1. In-substituted AlN in the layered hexagonal phase, kept flat, with In at 8.33% cation-site occupancy, zero stress, one Al44In4N48 special quasirandom structure (SQS): r²SCAN+rVV10 (remark: not checked against measurements) energy relative to the wurtzite phase 266.4 meV per formula unit
2. clean GaAs(001)-β2(2×4), reaction H2S(g) → SH* + H* (dissociative adsorption; SH goes to the Ga atom and H to the As atom) at a threefold atom at the trench's edge and the dimer atom that it bears (bare Ga and bare As), 2.55 nm² cell: HSE06-D3(BJ)//r²SCAN+rVV10 (remark: not checked against measurements) adsorption energy before reaction (negative if bound) -0.89 eV, reaction energy (from the separated reactants to the product) -1.19 eV
3. a shorted capacitor of polar (Pca21) Hf0.5Zr0.5O2 (001) between Mo(110) electrodes, 8 cation planes thick, ordered alloy, bcc Mo strained to fit the film, abrupt single-domain model, polarization counted from cubic fluorite, with Ta in place of all the outermost cations and 1/2 O added for each outermost cation at its top interface, polarized away from the top interface: LDA on r²SCAN+rVV10 geometries (remark: the same calculation in HSE06 missed its lab check) electron barrier (interface that the polarization points away from) 1.71 eV, electron barrier (interface that the polarization points toward) 1.17 eV, hole barrier (interface that the polarization points away from) 2.30 eV, hole barrier (interface that the polarization points toward) 2.84 eV
4. tetragonal P42/nmc HfO2 co-doped with Gd on 6.25% of cation sites and F on 3.12% of anion sites, zero stress, one Hf30Gd2O62F2 special quasirandom structure (SQS): HSE06 (remark: not checked against measurements; the tetragonal cell is distorted, and is tetragonal only on average; 4f levels left out) calculated band gap (counting any defect levels) 6.21 eV
5. indium gallium zinc oxide (P2/m, monoclinic), cobalt substituting for gallium (Co_{Ga}), cation-ordered cell, M = 4 μB at charge 0, M = 3 μB at charge -1: HSE06 (remark: such values missed their lab check) relaxation energy (charge 0, from the geometry of charge -1) 1.03 eV, Huang Rhys factor (charge 0, from the geometry of charge -1) 25, effective phonon energy (charge 0, along the 0/-1 configuration coordinate) 36 meV, relaxation energy (charge -1, from the geometry of charge 0) 1.04 eV, Huang Rhys factor (charge -1, from the geometry of charge 0) 27, effective phonon energy (charge -1, along the 0/-1 configuration coordinate) 34 meV
6. reaction of Ga(CH3)3 with H2O2 to form Ga(CH3)2(OOH) and CH4 in the gas phase: ωB97X-D3(BJ) Ga-O distance (new bond in the first product) 1.83 Å, Ga-O Mayer bond order (new bond in the first product) 0.99, Hirshfeld charge on the Ga in the first product 0.56 e, H-C distance (new bond in the second product) 1.10 Å, H-C Mayer bond order (new bond in the second product) 1.00
7. BPSG with an atomic ratio B:P:Si = 3:2:14 (modeled as Si28B6P4O75), reaction P-O + HF → P-F + H-O of one molecule with one P-O bond, one typical scissile bond of 1.56 Å, first coordination shell of the attacked P: 4 O, of the leaving O: 1 P and 1 Si subtending 134°: transition-state theory on r²SCAN+rVV10 (remark: not checked against measurements; the glass is a bond-switching model; may be several orders of magnitude too high; the highest of 2 saddles; the H passes by way of another atom; a higher saddle may lie on the way; no tunnelling or back reaction) log10 of the rate constant in s⁻¹ (once the molecule is beside the bond, 25 °C) -10.3, log10 of the rate per bond in s⁻¹ (in equilibrium with the gas at 1 bar, 25 °C) -10.3
8. bare β-Si3N4(0001), reaction SiMe3(NMe2) → SiMe3* + NMe2* (dissociative adsorption), cell cross-section 1.50 nm² parallel to the surface: ωB97M-V//r²SCAN+rVV10 (remark: not checked against measurements) adsorption energy before reaction (negative if bound) -2.62 eV, reaction energy (from the separated reactants to the product) -3.56 eV
9. interstitial C at the asymmetric 61.9° grain boundary (1 -5 5)/(-7 -1 1) (Σ17) in fluorite CoSi2, site ranked 97 of 107 from the most stable by a learned potential, 0.99 solute atoms per nm²: PBEsol + Landauer transport (remark: the same calculation in r2SCAN missed its lab check on pure metals' clean boundaries; may not be converged) specific resistance added to the clean boundary's 0.12 fΩ m², specific resistance 2.97 fΩ m², mean electron reflection probability (incident from the (1 -5 5) grain) 70.6 %, mean electron reflection probability (incident from the (-7 -1 1) grain) 70.4 %, Landauer conductance per area 0.2370 ×10¹⁵ S/m²
10. sapphire (aluminum(III) oxide), aluminum vacancy (V_{Al}), charge +1, spin 1, about C1 symmetry, nucleus: Al with 6 O at 1.81 to 2.00 Å, 1.93 Å from the atom with the most spin: HSE06 (remark: the state is in doubt; the isotropic part lacks core polarization) principal ²⁷Al hyperfine value (smallest in size) -9.58 MHz, principal ²⁷Al hyperfine value (middle in size) -11.4 MHz, principal ²⁷Al hyperfine value (largest in size) -11.4 MHz
11. Ru(acac)3 adsorbate on a clean Mo(110) slab, molecularly adsorbed at 0.65 per nm²: vdW-DF2 (remark: partly dissociated, with a bond stretched by over 18%; at best metastable, as a reacted form is lower in r2SCAN+rVV10) shortest bond from adsorbate Ru to surface Mo 2.71 Å
12. the 180° domain wall on (010) in polar orthorhombic (Pca21) HfO2, with the tetragonal pattern reversed and the polar layers in register, which is locally Pbca, strained across the polar axis by 0% along a and +1.5% along b: HSE06 on r²SCAN+rVV10 geometries (remark: not checked against measurements) calculated band gap (of a single domain, on the supercell's k-mesh) 6.09 eV, calculated band gap (with the walls, on the supercell's k-mesh) 5.99 eV, valence band edge relative to a single domain's -0.01 eV, conduction band edge relative to a single domain's -0.11 eV
13. intermediate in the aqueous cleavage of the Si-O bond of Si(CH3)2(OH)-OSi(OH)3 (a cluster model of a low-k organosilicate) by HF, 3 further explicit waters, etchant at 1 mol/L, associative path; at this point: adduct: ωB97M-V/SMD//B3LYP-D4 Si-O Wiberg bond order (bond to the leaving group) 0.48, intrinsic atomic orbital charge on the central Si 1.73 e, intrinsic atomic orbital charge on the leaving O -1.04 e, Si-F Wiberg bond order (new bond) 0.43
14. the gas-phase reaction Sn(hmds)2 + NH3 → Sn(NH2)(hmds) + SiMe3(NHSiMe3), hmds: bis(trimethylsilyl)amido: PBE0-D3(BJ) (remark: not checked against measurements; the saddle lies below the separated products; the barrier from the reactants' complex may be much higher) activation enthalpy at 298 K (one step, from separated reactants) -0.4 kJ/mol, activation entropy at 298 K and 1 bar (one step, from separated reactants) -163 J/(mol K)
15. a single W adatom on α-cristobalite SiO2(101) with 4.9 Cl per nm², unreacted with the surface: HSE06+D3(BJ)//r²SCAN+rVV10 (remark: the same calculation in r2SCAN+rVV10 missed its lab check; rests on an intact structure that is metastable against reacting with the surface) binding energy against the free atom (positive if bound) 0.46 eV
16. unsupported 6-cation-layer (001) slab cleaved from ferroelectric o-HfO2 (Pca21), polar axis along c, 1×2 supercell (52 Å²) with 2 OH⁻ adsorbed on the positive surface and 2 H⁺ on the negative, 1 Ti substituting for Hf in the positive surface's outermost cation layer: PBEsol on r²SCAN+rVV10 geometries (remark: the same calculation in r2SCAN+rVV10 missed its lab check) segregation energy from the film's middle (negative if favorable) -0.931 eV per Ti
17. O_i defect in amorphous In-Zn oxide, cation ratio In:Zn = 1:3, site average: r²SCAN (remark: a learned potential made the glass; not checked against measurements, and a related check on crystals missed) transition level above valence band (0/-2) 0.53 eV
18. Si(100)-(2×1), with one H on each dimer atom, etch step (*Ge)(*Si)(*SiH)SiF + HF(g) → (*Ge)(*Si)SiF2 + *SiH2 (HF breaking the Si-Si dimer bond; Ge in place of one of the site's Si neighbours), 1.18 nm² cell: r²SCAN+rVV10 (remark: this method missed its lab check on barriers) activation barrier (from the adsorbed state) 1.47 eV, transition-state energy (relative to the separated reactants) 1.09 eV, reverse barrier 2.68 eV
19. wurtzite ZnO (P63mc), As on O's site, neutral, 1 unpaired electron, 1e20 defects/cm³: PBEsol (partly with r²SCAN force constants) + T-matrix and Boltzmann transport (remark: the same calculation in r2SCAN missed its lab check; leaves out scattering by the defect's spin or reorientation; the longest shear waves are probably too slow; sensitive to a small gap between the defect's levels) mean phonon-defect scattering rate from the mass change alone (0.5 THz) 0.010 ns⁻¹, mean phonon-defect scattering rate from the mass change alone (1 THz) 0.16 ns⁻¹
20. a single Cu adatom on Ru(0001) under 3% of biaxial compression: transition-state theory on PBEsol with r²SCAN+rVV10's prefactor (remark: not checked against measurements; only a scale, as the barrier is under 3 kT) rate per path of hopping in the easiest direction (250 °C) 1.7e+11 s⁻¹, rate per path of hopping in the easiest direction (400 °C) 2.9e+11 s⁻¹
21. aluminium antimonide (F-43m, cubic), titanium in an interstitial position (Ti_{i}): r²SCAN+rVV10 with HSE06 band edges (remark: a lower state may be missing) lowest stable charge 0.00 e
22. interstitial O in amorphous In-Ga-Zn oxide (In:Ga:Zn = 1:2:1), at a site where it rests at charge 0 as a peroxide ion, with O bonded to In at 2.14 Å, In at 2.20 Å, and O bonded to Zn at 2.01 Å, Zn at 2.21 Å, In at 2.25 Å: HISS (remark: a learned potential made the glass; not checked against measurements, and a related check on crystals missed; a single hole may be bound too weakly; one site in one model) effective correlation energy U -1.56 eV
23. gas-phase fragmentation [CBr2I2]⁺ (rearranged structure) → I⁺ + CBr2I: ωB97M-V//ωB97X-D3(BJ) (remark: not checked against measurements) dissociation energy at 0 K 2.76 eV
24. N in place of one Rh atom 4.0 Å below the Rh(110) surface, N relaxes off the site: RPBE on rescaled rev-vdW-DF2 geometries (remark: the same calculation in rev-vdW-DF2 missed its lab check on pure metals) substitution energy (N taken from gaseous NH3 minus 3/2 H2, Rh returned to solid Rh) 3.62 eV, segregation energy (from the like site 5.2 Å deep, negative if this site is favored) 0.07 eV
25. In-substituted Al0.83Sc0.17N in the layered hexagonal phase, kept flat, with In at 12.5% cation-site occupancy, zero stress, one Al34Sc8In6N48 special quasirandom structure (SQS): HSE06 on r²SCAN+rVV10 geometries (remark: not checked against measurements) highest filled level relative to the wurtzite phase's (aligned at the anions) 1.08 eV, lowest empty level relative to the wurtzite phase's (aligned at the anions) 0.23 eV
26. TiN(111), with a full layer of O in the places of the next N, band of the symmetric Ti-O stretch of O bonded to three Ti (mixed with the motion of the slab's own bonds; the 3rd highest in wavenumber of 3 such; 2 modes per cell), cell covering 0.9 square nanometres: rev-vdW-DF2 (remark: an idealized termination) mean length of the stretching bonds 1.963 Å
27. indium zinc oxide (amorphous, 5 In per 1 Zn), In atom (with a share of the trapped electrons; neighbours O at 2.11, 2.16, 2.25, 2.34 and 2.62 Å; nearest metal In at 2.98 Å; 2.4 Å from the defect) at an O vacancy (charge 0; the missing O was bonded to 4 In; nearest metals In at 2.0 Å, In at 2.1 Å, In at 2.3 Å, In at 2.4 Å and In at 3.5 Å): r²SCAN (remark: such values missed their lab check, which had only other elements; a learned potential made the glass; it may ionize in a larger cell) quadrupole coupling C_Q of ¹¹⁵In 291 MHz, field-gradient asymmetry η 0.36
28. molecular H2 interstitial defect in amorphous InGaO (In/Ga = 1/2), Fermi energy at the conduction band edge, relative to gaseous H2: HSE06 (relaxed in HSE06) (remark: a learned potential made the glass; not checked against measurements) standard deviation over sites beside voids of the formation energy (charge 0, where H2 stays whole) 0.12 eV
29. pristine Cu(100), ordered monolayer of the amine C18H39N (R-NH2 → RNH2*, R = octadecyl), 2-molecule cell, 4.51 molecules/nm²: r²SCAN+rVV10 on rev-vdW-DF2 geometries (remark: not checked against measurements) reaction energy per molecule (from the uncoated surface and the gas, negative if favourable) -2.25 eV, work function of the uncoated surface 4.65 eV
30. tetragonal P42/nmc HfO2 with Tm substituting 12.5% of the cation sites and charge-compensating vacancies on 3.12% of the O sites, zero stress, one Hf28Tm4O62 special quasirandom structure (SQS): PBEsol (remark: not checked against measurements; the tetragonal cell is distorted, and is tetragonal only on average; the cell is held, and may deform if free; nearer to cubic than to tetragonal) mean optical permittivity 5.04
31. amorphous In-Ga-Zn oxide (In:Ga:Zn = 5:1:6), Zn atom (bonded to 5 O; 3.40 Å from the defect) at interstitial H (charge +1; as a hydroxyl; nearest metals Zn at 2.6 Å, Ga at 2.7 Å, Zn at 2.8 Å, Zn at 2.8 Å and In at 2.9 Å): HSE06 on r²SCAN geometries (remark: such values missed their lab check; a learned potential made the glass) quadrupole coupling C_Q of ⁶⁷Zn 9.2 MHz
32. Ni at the coincidence interface of Mo(001) with TiN(001), one solute atom per 0.79 nm², matched at 8:9 surface cells, rotated by 45°, TiN strained by -0.7% and -0.7%: r²SCAN (remark: not checked against measurements; an idealized interface, with no sites tried inside the TiN) free-surface segregation energy from a substitutional site in bulk Mo (negative if bound) (solute on the TiN fracture surface) 1.24 eV